clean Cu(111), reaction [C4H7O2]* + Ru(tmm)(CO)3 → [C4H7O2]Ru(tmm)(CO)2* + CO (Ru(tmm)(CO)3 = tricarbonyl(trimethylenemethane)ruthenium) at a full inhibitor layer of butanoic acid (bound by nPrCOOH → C4H7O2* + ½ H2; 6.1 per nm²), A = 1.48 nm², P = 10 Pa by transition-state theory on rev-vdW-DF2//r²SCAN+rVV10 (remark: not checked against measurements; from a constrained structure, not a true saddle; the final products' energy is unknown; with estimated vibrations) -> log10 of the net rate per site in s⁻¹, ignoring competing reactions (150 °C) -50.6, log10 of the net rate per site in s⁻¹, ignoring competing reactions (250 °C) -41.2, log10 of the net rate per site in s⁻¹, ignoring competing reactions (350 °C) -34.7
chlorinated monoclinic HfO2(-111) slab with a terminal Cl density of 2.3 nm⁻² and a bridging Cl density of 6.9 nm⁻², reaction Cl* + MoO2Cl2 → MoO2Cl3* (bound by one of its O in the place of that Cl), A = 1.31 nm², P = 10 Pa by transition-state theory on r²SCAN+rVV10 (remark: this method missed its lab check on sticking probabilities; includes the strain of a crowded layer; the product can fall back, so it assumes a further step that takes 1 s) -> log10 of the net rate per site in s⁻¹, ignoring competing reactions (150 °C) -9.0, log10 of the net rate per site in s⁻¹, ignoring competing reactions (250 °C) -9.9, log10 of the net rate per site in s⁻¹, ignoring competing reactions (350 °C) -10.4, log10 of the net rate per site in s⁻¹, ignoring competing reactions (450 °C) -10.8
OH-terminated amorphous SiO2 (4.1 OH nm⁻²), reaction O-[C3H9Si]* + SiH2I2 → O-SiH2I* + [C3H9Si]I at a full inhibitor layer of (dimethylamino)trimethylsilane (bound by SiMe3(NMe2) + H* → SiC3H9* + C2H7N; 2.8 per nm²), less one molecule per cell,, cell footprint 1.45 nm² by HSE06-D3(BJ)//r²SCAN+rVV10 (remark: not checked against measurements; one patch of a glass that a learned potential made; the slab has a lower form) -> transition-state energy (relative to the separated reactants) 1.72 eV, activation barrier (from the adsorbed state) 2.42 eV, reaction energy (from the separated reactants to the adsorbed products) -0.34 eV, reaction energy (from the separated reactants to the separated products) 0.02 eV
bare TiN(100), reaction MoCl5 → MoCl4* + Cl* at a full inhibitor layer of imidazole (bound by imidazole → C3H3N2* + ½ H2; 3.9 per nm²), 1.78 nm² cell by optB88-vdW//r²SCAN+rVV10 (remark: not checked against measurements; other bonds change too) -> reaction energy (from the separated reactants to the adsorbed products) -2.12 eV
bare W(110), (cyclopentadienyl)tris(dimethylamido)hafnium adsorbed on a full inhibitor layer of (dimethylamino)dimethyl(octyl)silane (bound by SiMe2(nOct)(NMe2) → SiC11H26N* + CH3*; 1.3 per nm²), less one molecule per cell,, 1.48 nm² cell by r²SCAN+rVV10 (remark: the inhibitors move aside, over an unknown barrier) -> shortest distance from the molecule's C to the surface's W 2.15 Å, height of the precursor's Hf above the undisturbed layer's top heavy atom 0.5 Å, net Bader charge of the adsorbed molecule -1.05 e
bare Ru(0001), HfCl4 adsorbed on a full inhibitor layer of imidazole (bound by imidazole → C3H3N2* + ½ H2; 4.4 per nm²), 1.57 nm² cell by rev-vdW-DF2//r²SCAN+rVV10 (remark: not checked against measurements) -> molecular adsorption energy (negative if bound) -1.41 eV
OH-terminated amorphous Al2O3 (7.2 OH nm⁻²), reaction O-[C8H11O2Si]* + MoO2Cl2 → O-MoOCl2(O[C8H11O2Si])* at a full inhibitor layer of trimethoxy(phenyl)silane (bound by SiPh(OMe)3 + H* → SiC8H11O2* + CH4O; 1.8 per nm²), cell footprint 1.11 nm² by r²SCAN+rVV10 (remark: an unconfirmed saddle; one patch of a glass that a learned potential made; the slab has a lower form) -> Bader charge of the reacting Si atom at the transition state 3.22 e, Bader charge of the reacting Mo atom at the transition state 2.55 e
w-CoO(0001) with a bridging OH density of 5.7 × 10¹⁴ cm⁻² (Co native oxide model), reaction [C6H6N]* + MoO2Cl2 → Cl* + [C6H6N]MoO2Cl at a full inhibitor layer of aniline (bound by aniline + OH* → C6H6N* + H2O; 3.6 per nm²), less one molecule per cell,, cell footprint 1.40 nm² by HSE06-D3(BJ)//r²SCAN+rVV10 (remark: not checked against measurements; an unconfirmed saddle) -> transition-state energy (relative to the separated reactants) -1.58 eV, activation barrier (from the adsorbed state) 0.59 eV